First-principles data

Calculations on NiCoMo$_{6}$B$_{6}$ (space group C2/m) with AM05 yield an electronic density of states near the Fermi level (within about 0.4 eV) of 0.408 states/eV per atom.